DFT results

rSCAN run on Ti, (112̄0) slab, roughly 9 angstroms thick (remark: doubtful) finished: density of states within about 0.2 eV of the Fermi level = 0.827 states/eV per atom
DFT (PBE) run on HgCuSBr (space group Pmma, No. 51), Se(Br) (site 1 of 2), 12.5% Se substitution finished: lattice constant a = 9.966 Å, lattice constant b = 4.076 Å, lattice constant c = 9.880 Å, mean distance from the doped site to its 2 nearest neighbours = 2.466 Å, change in volume per atom = -0.151 %
DFT (PBEsol) run on marcasite-type RuP₂ (space group Pnnm, No. 58), Co(Ru), sublattice concentration 1/8 (remark: doubtful: the moment doesn't fit the electron count, so bands are partly filled on this k-mesh) finished: net spin moment of the cell = 0.845 μB, largest spin moment on one atom = 0.521 μB
DFT (PBE) run on (010) Al₄WTi surface (space group Amm2, No. 38), t_film = 7.7 Å finished: work function = 4.34 eV